| formula | space group | system | experimental value | functional | remark | result |
|---|---|---|---|---|---|---|
| In<sub>2</sub>SbAs | P-4m2, no. 115 | (001) biaxial strain, ε = +3% | - | PBE | - | strain perpendicular to the (001) plane -3.265 % |
| Zr<sub>3</sub>Se<sub>2</sub>S<sub>4</sub> | P-1, no. 2 | - | - | TASK | doubtful | electron effective mass m* 0.63 m_0 |
| Au (gold) | I4/mmm, no. 139 | - | - | revPBE | doubtful: it relaxed to a cell whose proportions differ from the given one's by over 8% | C44 54.46 GPa |
| MgB<sub>2</sub>HfO<sub>6</sub> | R-3, no. 148 | - | - | LDA | - | electron effective mass m* 1.86 m_0 |
| NbTaC<sub>2</sub> | P2/m, no. 10 | - | - | PBEsol | - | DOS near E<sub>F</sub> (about ±0.4 eV) 0.336 states/eV per atom; total energy with respect to the C2/m-ordered phase 0.698 meV per atom |
| AlScYN<sub>3</sub> | Imm2, no. 44 | - | - | PBEsol | - | direction-averaged hole mass m<sub>h</sub> (harmonic mean) 0.412 m_0 |
| LiCl | P63mc | -2.4% biaxial strain in the (0001) plane, other dimensions held | unstrained LiCl (Fm-3m): static permittivity 12 (table mostly at 300 K) | PBEsol | - | static k value 4.3 |
| HfZr3CN3 | P3m1 | +2.25% shear strain between [1-100] and [0001] | - | r2SCAN | - | mean nearest-neighbor separation 2.263 angstrom; shortest bond length from Zr to its first coordination sphere 2.268 angstrom; longest Zr bond length in the first coordination shell 2.396 angstrom |